DFT results

compound  space group  system  theory  ionization potential (IP) [eV]  experimental value
(001) AlN surface  Fm-3m  4.0 Å film  PBEsol  5.02  AlN (P63mc): ionisation energy 9.5 eV (air-exposed epitaxial film, unchanged after sputter and anneal, synchrotron ARUPS)